Calculated properties

| formula | case | theory | remark | nuclear quadrupole coupling constant C_Q of ¹⁷O [MHz] | EFG asymmetry parameter η |
|---|---|---|---|---|---|
| amorphous InGaZnO4 cooled from the melt at 3 K/ps | O atom (bonded to 2 In and 1 Ga; 3.07 Å from the defect) at interstitial H (charge -1; as H on metal; nearest metals Ga at 1.7 Å, Zn at 1.9 Å, Ga at 2.4 Å, Ga at 2.6 Å and Ga at 3.2 Å) | r²SCAN | such values missed their lab check; a learned potential made the glass; usually not the lowest form at this charge | 5.36 | 0.32 |